crystal	space group	case	method	m_Re at the fault-plane nearest site [Bohr magnetons]	magnetic moment of Re far from the fault [Bohr magnetons]
Au	Fm-3m	Re on Au's site at the intrinsic stacking fault on (111)	DFT (r2SCAN)	2.24	2.06